Y2Se3 (diyttrium triselenide) [Fddd] by HSE06 → computed band gap 2.16 eV
La2ScGaO6 [P21/c] by r2SCAN → bulk modulus 174 GPa
Mg27PoSe26 [Fm-3m] by r2SCAN → computed band gap with spin-orbit coupling 1.80 eV
MAX-phase CGaTa2 by r2SCAN → formation energy -0.57 eV per atom